Simulation summary

Sn5Ge2Si5 in Pm by PBEsol (remark: doubtful) -> DOS within ~0.4 eV of E_F 0.128 states/eV per atom
PrRu2Ge2 in I4/mmm, tetragonal, neutral vacant praseodymium site (Va_Pr), simulation box of 25 atoms by PBEsol -> DOS within ~0.4 eV of E_F 1.375 states/eV per atom, near-E_F spin polarization 59.87 %, M_tot per cell 8.212 μB, highest spin magnetic moment among all atomic sites 2.034 μB
Ba2Sr2SnS5 in Cm by r2SCAN (remark: doubtful: the cell and its end members may not have kept one structure) -> E_mix (ref. Sr4SnS5 and Ba4SnS5, both I4/m) 8.222 meV per atom
TiRhAs in P31m, trigonal, titanium-site tungsten (W_Ti), sublattice concentration 1/9 by PBEsol -> substitution energy E_sub 2.6 eV
ScZnGaAl in Pmmm, neutral Sc vacancy, 32-atom cell by PBEsol -> DOS within ~0.4 eV of E_F 0.384 states/eV per atom
Sc3SnCN in P-3m1, trigonal, neutral scandium-on-tin antisite defect (Sc_Sn), simulation box of 36 atoms by PBEsol (remark: doubtful: the average over energy may be far from the value at the Fermi level itself, and can even change the other way) -> DOS within ~0.4 eV of E_F 0.429 states/eV per atom
Ba3SnCl2 in Immm, orthorhombic by r2SCAN -> lattice constant a 4.939 angstrom, lattice parameter b 6.752 angstrom, lattice parameter c 13.88 angstrom, ρ 4.316 g/cm³, average nearest-neighbour interatomic distance 3.371 angstrom, shortest interatomic contact 3.366 angstrom
TaPt2 in I4/mmm, tetragonal, (001) facet, 12.6 Å thick layer by r2SCAN -> E_vac − E_F 5.4 eV
Sc3Au2CuZn3 in P-62m, hexagonal, (10-10) facet, 18.2 Å thick layer by LDA (remark: doubtful: it includes the strain energy of another functional's geometry) -> surface energy 1.8 J/m²
SrTcO3 in C2/m, Ga substituting for Tc, 1 in 6 by HSE06 -> substitution energy E_sub 1.7 eV
BaCuZnAl in R3m, neutral Zn-on-Cu antisite, 32-atom cell by HSE06 -> DOS within ~0.4 eV of E_F 0.453 states/eV per atom
Cs7KCd4Pb4 in P1, far pair by BEEF-vdW (remark: doubtful: it includes the strain energy of another functional's geometry) -> E(pair) − E(isolated defects) -0.015 eV